Computed values

α-cristobalite SiO2(101) with 4.9 single silanols per nm², reaction O-Pd(acac)* + H2 → O-PdH* + Hacac (co-reactant's ligand exchange; following O-H* + Pd(acac)2 → O-Pd(acac)* + Hacac; the grafted Pd is bonded to one O and one OH of the surface), 1.63 nm² cell by r2SCAN+rVV10 (remark: not checked against measurements) → adsorption energy before reaction (negative if bound) -0.09 eV, reaction energy (from the separated reactants to the separated products) 1.21 eV, reaction energy (from the separated reactants to the adsorbed products, before desorption) 0.17 eV, desorption energy of the gaseous product 1.04 eV
clean Ge(111)-2x2, adatom model, reaction P(SiH3)3(g) → P(SiH3)2* + SiH3* (dissociative adsorption; P(SiH3)2 goes to the Ge adatom and SiH3 to the Ge rest atom) at an adatom and the nearest rest atom (bare Ge and bare Ge), 1.66 nm² surface cell by rev-vdW-DF2//r2SCAN+rVV10 (remark: not checked against measurements) → adsorption energy before reaction (negative if bound) -0.58 eV, reaction energy (from the separated reactants to the product) -1.20 eV
clean Si(001)-2×1, reaction Ge2H6(g) → Ge2H5* + H* (dissociative adsorption) at facing atoms of two dimer rows (bare Si and bare Si), 2.36 nm² cell by HSE06-D3(BJ)//r2SCAN+rVV10 (remark: not checked against measurements) → adsorption energy before reaction (negative if bound) -0.91 eV